First-principles data

Task: estimate the PBEsol result for Sc2NiRuGa2 in Pmma, orthorhombic (2/2 superlattice).
Answer: E_f -0.61 eV atom⁻¹

Q: What does r2SCAN give for Ba4Pt2CuAu in R3m (1 + 1 superlattice)?
A: The E_f is -0.58 eV atom⁻¹.